Sc₂Ir₃PdSi₄ (P4̄m2, tetragonal), in the unit cell of La₂Ir₃PdSi₄ by DFT-PBEsol → bulk modulus 108 GPa
LiSr₂CuO₄ (P4/mmm, tetragonal) by MACE-MPA-0 (machine-learned potential) → bulk modulus 97 GPa
PtAgCuAl (Pmmm, orthorhombic) by DFT-PBEsol → bulk modulus 171 GPa
Y₆CAs₂S₃ (C2/m, monoclinic) by MACE-MPA-0 (machine-learned potential) → bulk modulus 79 GPa
ordered Cd₀.₇₅Zn₀.₂₅S₀.₅Te₀.₅ (R3m, rhombohedral) by MACE-MPA-0 (machine-learned potential) → bulk modulus 43 GPa
Ni7PtSn8 (P-3m1) by SevenNet-0 (machine-learned potential) → bulk modulus 107 GPa
Co₂Pt₂Ni₃ (Cm, monoclinic) by SevenNet-l3i5 (machine-learned potential) → bulk modulus 230 GPa
InGa6N7 (R3m) by PET-OMat-S (machine-learned potential) → bulk modulus 155 GPa
ordered Ga₀.₂₅In₀.₂₅Al₀.₅N (C2/m, monoclinic), in the unit cell of ScInAl₂N₄ by DFT-PBEsol → bulk modulus 188 GPa
Sn5Se5S (Cm) by PET-OMAD-S (machine-learned potential) → bulk modulus 39 GPa
TiScBr₆ (R3̄, rhombohedral) by PET-OMat-S (machine-learned potential) → bulk modulus 20 GPa
ordered Sr₅N₂Se₀.₅S₁.₅ (P1, triclinic) by DFT-HSE06 → bulk modulus 51 GPa
Ru₇Mo₃ (P6̄m2, hexagonal) by PET-OMat-S (machine-learned potential) → bulk modulus 270 GPa
Mg₃Pt₂Cd₂ (R3̄m, rhombohedral), in the unit cell of Mg₃Pt₂In₂ by DFT-r2SCAN → bulk modulus 87 GPa
Sr2ScO3F (P4/nmm) by SevenNet-l3i5 (machine-learned potential) → bulk modulus 93 GPa
GaAlAsSb (P3m1) by DFT-PBEsol → bulk modulus 58 GPa
LiAgAl2Se4 (I-4), on the lattice of LiAgGa2Se4 by DFT-r2SCAN → bulk modulus 47 GPa
TiNbN (P4/nmm, tetragonal), in the unit cell of ZrNbN by DFT-HSE06 → bulk modulus 126 GPa
FeCo₂Pt (P4/mmm, tetragonal) by EAM (force field) → bulk modulus 182 GPa
Cu₄MnSi₂S₇ (C2, monoclinic) by MACE-MPA-0 (machine-learned potential) → bulk modulus 79 GPa
ordered AgAl₀.₅Ga₀.₅O₂ (R3̄m, rhombohedral) by GAM → bulk modulus 126 GPa
BAl₂P₂As (P3m1, trigonal) by DFT-r2SCAN → bulk modulus 97 GPa
La₂CrAlO₆ (P4/mmm, tetragonal), in the unit cell of Ac₂CrAlO₆ by DFT-r2SCAN → bulk modulus 164 GPa
Nb₃Cr (P6₃/mmc, hexagonal) by DFT-PBEsol → bulk modulus 194 GPa